{"compound": "TaNb", "space_group": "Cmme", "system": "(010) surface, 4.7 Å film", "method": "AM05", "workfunction [eV]": 4.16}
{"compound": "zirconium silicon sulfide (ZrSiS)", "space_group": "P4/nmm, no. 129", "system": "(100)-oriented surface, t_film = 5.3 Å", "method": "DFT (PBE)", "workfunction [eV]": 4.40}
{"compound": "MoReS2Se2", "space_group": "Cm", "system": "sheet, 1 layer", "method": "DFT (PBEsol)", "remark": "doubtful", "workfunction [eV]": 4.24}
{"compound": "nickel selenide (NiSe)", "space_group": "P4/nmm, no. 129", "system": "sheet, 3 ML", "method": "PBE+D3(BJ)", "workfunction [eV]": 4.82}
{"compound": "Na3Bi", "space_group": "Fm-3m", "system": "(110) surface, 8.1 Å film", "method": "MS2", "workfunction [eV]": 3.62}
{"compound": "IrO2", "system": "(100) film, about 9 Å thick", "method": "DFT (PBE)", "workfunction [eV]": 6.27}
{"compound": "D03 triiron silicide(110) slab", "system": "t_film = 7.9 Å", "method": "DFT (r2SCAN)", "workfunction [eV]": 4.72}
{"compound": "MnFeCoNi(110) slab", "space_group": "Pmm2, no. 25", "system": "t_film = 4.0 Å", "method": "DFT (PBEsol)", "workfunction [eV]": 4.61}